Simulation summary

When Er2MoO6 (C2/c, No. 15) is calculated with HSE (remark: 4f levels left out), the calculated band-gap energy is 3.3 eV. We ran r²SCAN on Hf4NiAs (I422) and found that its enthalpy of formation is -0.6 eV per atom.